When aqueous-phase [VO₂(H₂PO₄)(OH)]− (tetrahedral, singlet, ligand bound by 1 phosphoryl O, protonated at phosphoryl O ×2; ligand, in any protonation state: phosphate) is calculated with B3LYP-D4/C-PCM with 12 explicit outer waters, the mean coordination bond length ⟨V–O(phosphoryl)⟩ is 1.851 Å, the mean V–O(oxido) bond length is 1.632 Å, the d_avg(V–OH) is 1.781 Å, the number of H-bonds donated by the solute to the outer waters is 3 and the number of hydrogen bonds accepted from outer-sphere water molecules is 10.